DFT results

NiZrGe (space group P6$_{3}$mc) by HSE06 -> volume 15.7 Å³/atom
GaInS$_{2}$Te (space group Cc) by PET-MAD-S 1.6 (machine-learned potential) -> volume 28.8 Å³/atom